Computed values

crystal  system  method  remark  result
RuCl₄* + AlH₂* → AlH₂Cl* + RuCl₃* step on the (110) surface of RuAl with mixed Al/Ru termination  -  harmonic transition-state theory on rev-vdW-DF2  this method missed its lab check on barriers; further bonds break past the saddle  log10 of the forward rate constant in s⁻¹ at 200 °C, per site at unit coverages 4.4; log10 of the forward rate constant in s⁻¹ at 300 °C, per site at unit coverages 5.9; log10 of the forward rate constant in s⁻¹ at 400 °C, per site at unit coverages 6.9; log10 kb (s⁻¹ per site, unit coverages) at 300 °C 0.4
the reaction CH3CH2I* → CH2CH2I* + H* on Ru(0001) precovered with 3.1 Me-amd per nm²  1.59 nm² cell, Me-amd: N,N'-dimethylacetamidinate  harmonic transition-state theory on rev-vdW-DF2  this method missed its lab check on clean surfaces' barriers; only an estimate, as no saddle converged; may be too fast, as any rise to the separated fragments isn't counted; a reactant or product has no intact minimum; further bonds break past the saddle  log10(kf/s⁻¹) at 200 °C 6.0; log10(kf/s⁻¹) at 300 °C 7.1; log10(kf/s⁻¹) at 400 °C 7.9
reaction Rh(cod)(Cp)* → Rh(Cp)* + cod* on Rh(211) precovered with 1.1 (Cp) per nm²  1.78 nm² cell, cod: 1,5-cyclooctadiene  harmonic transition-state theory on r2SCAN+rVV10//rev-vdW-DF2  the same calculation in rev-vdW-DF2 missed its lab check on clean surfaces' barriers; an adsorbate's ring lies on the surface, and has nearly left its metal; DFT didn't follow the whole path; the slab's lower magnetic state isn't used; may be too fast, as any rise to the separated fragments isn't counted  log10(kf/s⁻¹) at 200 °C 6.7; log10(kf/s⁻¹) at 300 °C 8.0; log10(kf/s⁻¹) at 400 °C 8.9
reaction Cu(hfac)(cod)* → Cu(CF3C(O)CC(CF3)O)(cod)* + H* on Al-terminated θ-CuAl2(001) precovered with 1.6 CH3CH(CH2)CH3 per nm²  1.83 nm² cell, cod: 1,5-cyclooctadiene, hfac: hexafluoroacetylacetonate  harmonic transition-state theory on rev-vdW-DF2  this method missed its lab check on clean surfaces' barriers; the surface itself rearranges; an adsorbed state may be short-lived; it may split as it lands; the layer has a lower arrangement that the search missed; the layer rearranges into a lower form than its reference; may be too fast, as any rise to the separated fragments isn't counted  log10(kf/s⁻¹) at 200 °C -7.0; log10(kf/s⁻¹) at 300 °C -3.4; log10(kf/s⁻¹) at 400 °C -0.8